r2SCAN run on 180° DW on (010) in o-ZrO2 (Pca21), tetragonal mode keeps its sign, polar-layer registry shifted by half a unit cell, lattice strain of -3% in a and 0% in b, normal to the polar direction (remark: not checked against measurements) finished: domain wall energy per unit area = 247.5 mJ/m², E_m of the whole wall for one step, with O retained in its cation tetrahedron = 21.1 mJ/m², polarization jump across the domain wall, O kept within its cation tetrahedron = 112.8 μC cm⁻²
LAK on r2SCAN geometries run on amorphous indium gallium zinc oxide with an atomic ratio of In:Ga:Zn = 1:2:1, In atom (bonded to 6 O; 3.59 Å from the defect) at interstitial H (charge -1; as a hydroxyl; nearest metals Ga at 2.5 Å, Ga at 2.6 Å, Ga at 2.6 Å, In at 2.7 Å and Ga at 3.4 Å) (remark: such values missed their lab check, which had only other elements; a learned potential made the glass; metals trap two of the electrons, and in HSE06 such forms are almost never as stable as charge +1; includes a lasting rearrangement of the glass) finished: ¹¹⁵In quadrupole coupling C_Q (eQV_zz/h) = 178 MHz
ωB97M-V/C-PCM//B3LYP-D4 run on Si–O bond cleavage in the silicon oxynitride cluster model Si(NHSiH3)2(OH)-OSiH3 by HF together with H3O⁺ in aqueous solution, 3 additional explicit water molecules, 1 M preassociated etchant, associative pathway (remark: this method missed its lab check) finished: Gibbs energy of the third reaction intermediate (adduct) minus the summed Gibbs energies of the individual reactants at 25 °C = -43.4 kJ mol⁻¹, free energy ΔG of the fourth reaction intermediate referenced to infinitely separated reactants (adduct, 25 °C) = -17.6 kJ mol⁻¹, free energy of TS5 (Si-O bond breaking) at 25 °C with respect to the separated reactants = -2.1 kJ mol⁻¹, free energy of the product complex with respect to the isolated reactants at 25 °C = -32.8 kJ mol⁻¹
r2SCAN run on amorphous In-Ga-O with In:Ga = 1:1, O atom (bonded to 2 In and 1 Ga; to 3 In and 1 Ga without the defect; 3.13 Å from the defect) at an O vacancy (charge 0; the missing O was bonded to 1 In and 2 Ga; nearest metals Ga at 1.4 Å, Ga at 1.6 Å, In at 2.6 Å, In at 3.8 Å and In at 3.9 Å) (remark: such values missed their lab check; a learned potential made the glass) finished: ¹⁷O quadrupolar coupling constant C_Q = -2.67 MHz, EFG asymmetry parameter η = 0.82
HSE06 run on substitutional Sn on the Se site in a freestanding puckered SnSe monolayer (remark: not checked against measurements) finished: formation energy when neutral (from α-Sn and solid Se) = 2.44 eV, neutral defect formation energy (Sn-rich) = 1.65 eV, neutral defect formation energy (Se-rich) = 3.23 eV
PBEsol on HSE06 geometries run on beta-silicon nitride, interstitial C atom, charge +1, spin 1/2, about C1 symmetry, nucleus: Si with 4 N at 1.71 to 1.89 Å, 2.74 Å from the atom with the most spin (remark: the isotropic part lacks core polarization) finished: A_iso(²⁹Si) = -57.5 MHz, ²⁹Si dipolar hyperfine coupling T (A∥ = a_iso + 2T) = -2.67 MHz
r2SCAN run on trigonal SiO2 (silica) (P3_121), (0001) cleavage, alpha-quartz lattice, cleavage through a 0.54 Å gap between atomic planes, exposing oxygen on both faces (remark: on a k-mesh that may miss the band edges) finished: calculated energy gap E_g with the separation across the cleavage plane rigidly increased by 1.05 Å = 3.32 eV, calculated energy gap E_g with the separation across the cleavage plane rigidly increased by 1.4 Å = 2.55 eV, calculated energy gap E_g with the separation across the cleavage plane rigidly increased by 1.9 Å = 2.02 eV, calculated energy gap E_g with the separation across the cleavage plane rigidly increased by 2.6 Å = 1.82 eV, calculated energy gap E_g with the separation across the cleavage plane rigidly increased by 3.6 Å = 1.77 eV
LAK on r2SCAN geometries run on amorphous indium gallium zinc oxide with an atomic ratio of In:Ga:Zn = 2:2:1, O atom (bonded to 2 In and 2 Ga at 1.95 to 2.42 Å), pristine, quenched model 5 (remark: such values missed their lab check; a learned potential made the glass) finished: ¹⁷O quadrupolar coupling constant C_Q = -1.90 MHz
transition-state theory on r2SCAN+rVV10 run on amorphous Al2O3 surface with an OH density of 7.2 nm⁻², reaction O-H* + Ru(EtCp)2 → O-Ru(EtCp)* + EtCpH (Ru(EtCp)2 = bis(ethylcyclopentadienyl)ruthenium) at a full inhibitor layer of acetylacetone (enol) (bound by Hacac + OH* → C5H7O2* + H2O; 3.6 per nm²), less one molecule per cell,, A = 1.11 nm², P = 10 Pa (remark: not checked against measurements; an unconfirmed saddle; one patch of a glass that a learned potential made; the slab has a lower form; with estimated vibrations) finished: Arrhenius activation energy of the reaction from the adsorbed state at 250 °C = 2.83 eV, log10 A (s⁻¹), reaction from the adsorbed state, 250 °C = 11.9, log10 of the rate constant from the adsorbed state in s⁻¹ at 250 °C = -15.4, log10 of the rate constant of the reverse reaction in s⁻¹ at 250 °C = 10.6, log10 of the reaction probability per surface collision at 250 °C = -27.5
unimolecular rate theory on r2SCAN-D4//PBE0-D3(BJ) run on gaseous Ni(CH2CHCH2)2, N2 bath gas at 100 Pa, reactant at 10 Pa (remark: the same calculation in ωB97M-V missed its lab check on main-group rates; the fastest channel needs a change of spin, so may be far slower) finished: log k upper limit (base 10, k in s⁻¹) for total one-step unimolecular decomposition at 100 °C = -29.0, log k upper limit (base 10, k in s⁻¹) for total one-step unimolecular decomposition at 200 °C = -18.6, log k upper limit (base 10, k in s⁻¹) for total one-step unimolecular decomposition at 300 °C = -11.8, log k upper limit (base 10, k in s⁻¹) for total one-step unimolecular decomposition at 400 °C = -7.1, temperature at which the maximum estimate of the total one-step unimolecular dissociation rate reaches 0.01 s⁻¹ = 555 °C
r2SCAN+rVV10 with spin–orbit coupling run on extra Se atom at an interstitial site inside free-standing monolayer InSe (remark: such values missed their lab check) finished: E(+1/+2) - E_VBM = -0.43 eV, E_CBM - E(+1/+2) = 2.48 eV, CTL (+2/+1) w.r.t. vacuum = -6.67 eV, E(0/+1) - E_VBM = -0.18 eV, E_CBM - E(0/+1) = 2.22 eV, CTL (+1/0) w.r.t. vacuum = -6.42 eV
B3LYP-D4/C-PCM run on first intermediate in the aqueous cleavage of the Si-N bond of Si(NH2)3-NHSiH3 (a cluster model of silicon nitride) by HF with H3O⁺, 3 further explicit waters, etchant at 1 mol/L, its parts already together, associative path; at this point: adduct finished: length of the Si–N bond to the leaving group = 1.717 Å, internuclear separation R(Si–F) of the new bond = 1.706 Å, angle between the newly formed bond and the leaving-group bond = 92 deg
r2SCAN-D4/SMD//B3LYP-D4 with no outer waters run on aqueous conversion of [Zr(C3H6NO2)(OH)3(H2O)] (distorted octahedral, singlet, ligand bound by 1 amine N and 1 carboxyl O) to [Zr(C3H7NO2)(OH)4(H2O)] (octahedral, singlet, ligand bound by 1 carboxyl O, protonated at amine N), balanced by liquid water; ligand, in any protonation state: L-alaninate (remark: not checked against measurements) finished: ΔG°(25 °C) = 10.8 kJ mol⁻¹
transition-state theory on RPBE//r2SCAN+rVV10 run on otherwise H-covered GaN(0001), reaction C2H5* → H* + C2H4(g) (β-hydride elimination; the group's β H atom goes to a surface Ga atom that is two bonds from its site) at two neighbouring top atoms (Ga-C2H5 and Ga-H), H on three top atoms in four, 1.05 nm² cell (remark: not checked against measurements; the products lie above the transition state) finished: base-10 logarithm of the barrier-crossing rate constant in s⁻¹ at 700 °C = 7.9, base-10 logarithm of the barrier-crossing rate constant in s⁻¹ at 900 °C = 8.8, base-10 logarithm of the barrier-crossing rate constant in s⁻¹ at 1100 °C = 9.4
r2SCAN+rVV10 run on AlN(10-10), with one NH2 on each top Al and one H on each top N, reaction N-H* + GaMe3 → N-GaMe2* + CH4 (first ligand exchange), 0.93 nm² cell finished: position of the slab's highest filled level on the vacuum scale prior to the reaction step = -5.27 eV, slab LUMO energy relative to vacuum before the reaction step = -1.13 eV, surface-normal dipole of the simulation cell at the TS minus that of the surface before reaction (positive outwards) = -0.44 e Å
r2SCAN ΔSCF run on 4H-SiC (P63mc), Cl on C's site next to N on C's site, 4H polytype, charge 0, on the C site with 4 Si at 1.88 to 1.90 Å, atom: Cl with 4 Si at 2.18 to 2.69 Å and 1 N at 2.80 Å, part of the defect (remark: such values missed their lab check, which had only other elements) finished: Cl 2p binding energy minus that of chlorine substituting for carbon in charge state +3 = -2.12 eV, initial-state component of the Cl 2p XPS chemical shift, referenced to chlorine substituting for carbon in the +3 charge state = -2.26 eV, final-state contribution to the Cl 2p core-level shift relative to Cl on the C site in charge state +3 = 0.14 eV
RPBE//rev-vdW-DF2 run on Ru(CO)3 adsorbed on Ru(0001) (remark: the same calculation in rev-vdW-DF2 missed its lab check) finished: formation energy relative to Ru(s), CH4(g), H2O(g) and H2(g) = 4.94 eV
ωB97X-D3(BJ) run on gaseous RuI3⁻, quintet, anion of: ruthenium triiodide finished: E_ZPE = 0.044 eV
PBEsol run on P42/nmc tetragonal HfO2, Gd on 6.25% of cation sites, compensating O vacancies on 1.56% of O sites, epitaxial constraint: polar phase (001), biaxial strain +1%, orientation of lowest energy for this phase, 1 SQS, Hf30Gd2O63 (remark: the same calculation in r2SCAN+rVV10 missed its lab check; the tetragonal cell is distorted, and is tetragonal only on average) finished: mean static dielectric constant at fixed strain = 17.4, clamped out-of-plane static dielectric constant with the c axis lying in the film plane = 19.7, minimum principal value of the static relative permittivity tensor at fixed strain = 13.9, intermediate principal value of the clamped static dielectric tensor = 18.3, largest principal static dielectric constant at fixed strain = 20.2
ωB97M-V//ωB97X-D3(BJ) run on the gas-phase dissociative electron attachment e⁻ + Mg(NH2)(NEtMe) → Mg(NH2)⁻ + NEtMe (remark: not checked against measurements) finished: thermochemical onset at 0 K = 1.94 eV
CCSD(T)//ωB97X-D3(BJ) run on non-resonant production of the Ba⁺/S⁻ ion pair by electron impact on gaseous BaS (remark: not checked against measurements) finished: thermochemical onset at 0 K = 7.39 eV
r2SCAN run on Σ27 (552)[1-10] symmetric tilt grain boundary in fcc Cu finished: largest cavity radius, center to nearest nucleus = 2.00 Å
harmonic transition-state theory on rev-vdW-DF2 run on the reaction SiH3N(C(CH3)(NCH3))(CH3)* → Me-amd* + SiH3* on Si-terminated CoSi2(111), Me-amd: N,N'-dimethylacetamidinate (remark: this method missed its lab check on barriers) finished: decadic logarithm of the forward rate coefficient in s⁻¹ at 200 °C = 3.9, decadic logarithm of the forward rate coefficient in s⁻¹ at 300 °C = 5.3, decadic logarithm of the forward rate coefficient in s⁻¹ at 400 °C = 6.3, log10(k_rev/s⁻¹) at 300 °C, per site at unit coverages = -4.1, log10 of the reactive uptake coefficient per gas-surface collision at T = 300 °C = -4.9
r2SCAN run on single Cu interstitial in amorphous SiO2 containing one OH group for every six Si atoms, q = 0, mean over supercells (remark: not checked against measurements; the glass is a bond-switching model; a lower path may be missing) finished: effective migration barrier over 10 Å, measured from the lowest site = 1.69 eV
ωB97X-D3(BJ) run on gaseous Si2⁺, quartet, cation of: disilicon finished: E_ZPE = 0.032 eV, ω_harm = 514 1/cm
r2SCAN run on amorphous indium gallium zinc oxide with an atomic ratio of In:Ga:Zn = 2:1:3, Ga atom (bonded to 4 O; 3.40 Å from the defect) at interstitial H (charge +1; as a hydroxyl; nearest metals Zn at 2.5 Å, Zn at 2.5 Å, In at 2.7 Å, Zn at 2.7 Å and In at 3.0 Å) (remark: such values missed their lab check; a learned potential made the glass; the sign means little, as η is near 1) finished: C_Q(⁷¹Ga) = 16.1 MHz, EFG asymmetry parameter η = 0.92
transition-state theory on optB88-vdW//r2SCAN+rVV10 run on clean (100)-oriented TiN surface, reaction [C4H9S]* + MoOF4 → F* + [C4H9S]MoOF3* at a full inhibitor layer of butanethiol (bound by BuSH → C4H9S* + ½ H2; 5.6 per nm²), A = 1.78 nm², P = 10 Pa (remark: not checked against measurements; from a constrained structure, not a true saddle; in the adsorbed product the ligand only bridges to the surface; its electronic state is in doubt; other bonds change too; the adsorbed precursor is ionized, so this holds only at about one per cell; the product can fall back, so it assumes a further step that takes 1 s; the reference layer relaxed to a lower form; the top may be a constrained point on the way into the layer; with estimated vibrations) finished: log₁₀ of the net reaction rate per surface site (s⁻¹) at 250 °C, side reactions ignored = -7.1, log₁₀ of the net reaction rate per surface site (s⁻¹) at 400 °C, side reactions ignored = -7.2, log₁₀ of the net reaction rate per surface site (s⁻¹) at 550 °C, side reactions ignored = -8.4
LAK on r2SCAN geometries run on amorphous indium gallium zinc oxide with an atomic ratio of In:Ga:Zn = 4:2:3, O atom (bonded to 4 In at 2.09 to 2.22 Å), pristine, quenched model 5 (remark: such values missed their lab check; a learned potential made the glass) finished: ¹⁷O quadrupolar coupling constant C_Q = 2.37 MHz
r2SCAN+rVV10 run on Si(OEt)4 adsorbed on bare bixbyite Y2O3(111), coverage 0.52 per nm², intact finished: Bader net charge on the adsorbed molecule or its fragments = -0.06 e, VL shift upon adsorption = -0.24 eV
r2SCAN with a full core hole run on amorphous InGaZnO4, mean spectrum of 8 random O atoms, defect-free, quenched sample 5, 1 eV broadening, energy scale calibrated to ZnO's measured peak (remark: not checked against measurements; a learned potential made the glass) finished: absolute height of the 1st of 2 peaks in the oxygen K-edge absorption spectrum = 0.97 Mb, O K-edge absorption cross section at the 2nd of 2 peaks = 0.83 Mb
r2SCAN ΔSCF on r2SCAN+rVV10 geometries run on fluorinated (-111) surface of monoclinic HfO2 with 18.3 F atoms per nm², surface Hf atom (bonded to 4 F and 4 O; 2.3 Å below the adsorbate-free surface's top heavy atom) beside intact adsorbed iPrOH, adsorbed at an areal density of 0.76/nm² (remark: its lab check passed, but had no case like this; the surface is metastable, as it has a lower form; a bond of the surface opens; less sure for a transition metal in a compound) finished: E_B(Hf 4f7/2) − E_B(substrate Hf 4f7/2) = 1.04 eV, initial-state component of the Hf 4f7/2 binding energy shift with respect to the substrate line = 0.74 eV, Hf 4f7/2 XPS shift due to final-state effects, measured from the substrate's own peak = 0.30 eV
HISS run on ordinary Hf–O bond in the vicinity of the interface of amorphous HfO2 on amorphous SiO2, 2.1 Å into the amorphous HfO2 from interface 1, total charge 0, reaction: Hf-O + H2 → Hf-H + H-O (remark: one path at one site in one model; not checked against measurements) finished: E_a,fwd = 1.99 eV, barrier height for the reverse reaction = 0.34 eV, reaction energy ΔE_r (E_FS − E_IS) = 1.65 eV